Simulation summary

cristobalite-like germanium diselenide (I-42d), germanium-site chromium by r²SCAN+rVV10 with HSE06 band edges (remark: less sure for a partly filled d or f shell; a charge may not be stable; this method missed its lab check) => (-/2-) level relative to the valence band maximum 2.07 eV, (-/2-) level's depth below the conduction band minimum 0.31 eV, (2-/3-) level relative to the valence band maximum 2.09 eV, (2-/3-) level's depth below the conduction band minimum 0.28 eV
amorphous In-Ga-Zn oxide (In:Ga:Zn = 1:4:1), Ga atom (bonded to 6 O; 4.00 Å from the defect) at an O vacancy (charge +2; the missing O was bonded to 3 Ga; nearest metals Ga at 2.4 Å, Ga at 2.7 Å, Ga at 2.9 Å, Ga at 3.3 Å and Ga at 3.5 Å) by HSE06 on r²SCAN geometries (remark: such values missed their lab check; a learned potential made the glass) => gallium-71 quadrupolar coupling C_Q -22.5 MHz
bond scission in Al(CH<sub>3</sub>)<sub>2</sub>Cl* to give Al(CH<sub>3</sub>)Cl* and CH<sub>3</sub>* on the RhAl(110) slab terminated by Al and Rh and precovered with rhodium at 15.8 atoms/nm², lateral cell area: 1.01 nm² by harmonic transition-state theory on optB88-vdW//rev-vdW-DF2 (remark: the same calculation in rev-vdW-DF2 missed its lab check on clean surfaces' barriers; no saddle, as the path falls straight to the products; may be too fast, as any rise to the separated fragments isn't counted) => log10 of the probability of reaction per surface impingement from the gas at 300 °C 0.0
(2×2)-O_fcc/Ir(111) at θ_O = 0.25, C atom (in C7H9Ru; bonded to H, 2 C and Ru; one of 4 alike) of the adsorbed product of the step Ru(EtCp)2 → Ru(EtCp)* + EtCp*, adsorption density 0.98 nm⁻² by RPBE ΔSCF on r²SCAN+rVV10 geometries (remark: its lab check passed, but had no case like this; the product may have lower forms) => C 1s core-level binding energy relative to E<sub>F</sub> (calibrated against one experimental peak) 284.34 eV